Simulation summary

Crystal & Symmetry & Theory & Ratio of bulk modulus to shear modulus & Longitudinal speed of sound [km/s] & S-wave velocity V$_{S}$ [km/s] & Average speed of sound [km/s] & Debye temperature [K] & κ$_{ph}$,min [W/(m K)] \\
\hline
C$_{18}$H$_{26}$K$_{2}$N$_{2}$O$_{4}$S$_{4}$ & P$\bar{1}$ & r2SCAN+rVV10 & 1.80 & 4.34 & 2.46 & 2.73 & 374 & 1.1 \\